First-principles data

Ge6Se8Sn (R-3, no. 148), freestanding sheet, layer number N = 1 by HISS -> calculated band gap 1.4 eV
GaHf2N(11-20) surface (R3m, no. 160), 6.3 Å thin film by hybrid DFT (HSE06) -> calculated band gap 0.0 eV
Cd2S2TeZn(11-20) surface (P3m1, no. 156), 10.4 Å thin film by HSE03+SOC -> calculated band gap 1.6 eV
HfSi4Ta4Ti3 (Amm2, no. 38) by BEEF-vdW -> calculated band gap 0.0 eV
AlCuLaSi2 (I-4m2, no. 119) by hybrid DFT (HSE06) -> calculated band gap 0.0 eV
C3MoNTi3(11-20) surface (R3m, no. 160), 7.6 Å thin film by HSE12s -> calculated band gap 0.0 eV
CdMg2Se3(0 1 0) surface (Cc, no. 9), 19.0 Å thin film by N12-SX -> calculated band gap 3.1 eV
AgF5K (C2/m, no. 12) by hybrid DFT (HSE06) -> calculated band gap 0.0 eV
brookite TiO2 (Pbca) by hybrid DFT (HSE06) -> calculated band gap 3.8 eV [observed: band gap = 3.2 eV (brookite)]
Au2BaSe4Si(0 0 1) surface (I222, no. 23), 4.1 Å thin film by r²SCAN+rVV10 -> calculated band gap 2.3 eV
Au3InSbBi (P21/m) by DFT (r2SCAN) -> calculated band gap 0.0 eV
Al3Au4 (Fmmm, no. 69) by WC -> calculated band gap 0.0 eV